DFT results

Task: estimate the PBEsol+SOC result for intermetallic Ir2NiAu2 in R-3m.
Answer: theoretical bandgap 0.00 eV

Task: estimate the DFT-PBEsol result for MgLi2SnSSe3 in Cm.
Answer: theoretical bandgap 1.52 eV

Task: estimate the DFT-HSE06 result for TiSiC2 in P-4m2.
Answer: theoretical bandgap 1.64 eV

Q: What does HSE12s give for zirconium niobium nitride (ZrNb2N) in P4/nmm?
A: The theoretical bandgap is 0.00 eV.

Q: What does DFT-HSE06 give for Sr2BiSbO6 in R-3?
A: The theoretical bandgap is 3.38 eV.

Task: estimate the DFT-HSE06 result for hafnium zinc nitride (Hf2ZnN) in P6_3/mmc (at p = 3 GPa).
Answer: theoretical bandgap 0.00 eV

Task: estimate the PBE0 result for rubidium gold sulfide (RbAuS2) in Pmmm (using the KAuS2 cell parameters).
Answer: theoretical bandgap 2.03 eV

Q: What does DFT (LDA) give for yttrium ruthenium gallium carbide (YRu2Ga2C) in P4/mmm (using the YFe2Ga2C cell parameters)?
A: The theoretical bandgap is 0.00 eV.